First-principles data

We ran r²SCAN+rVV10 on the reaction In(CH3)2* → InCH3* + CH3* (decomposition of an adsorbed fragment; the group's CH3 moves to a surface Ge atom that is bonded to its site, and its In atom bonds to a surface Ge atom that is two bonds from its site) at neighbouring atoms of two dimers in one row (Ge-In(CH3)2 and Ge-CH3) on otherwise clean Ge(001)-2×1 (2.56 nm² cell) (remark: the surface rearranged as it relaxed) and found that its length of the new C-Ge bond in the product is 1.97 Å and its length of the new In-Ge bond in the product is 2.75 Å.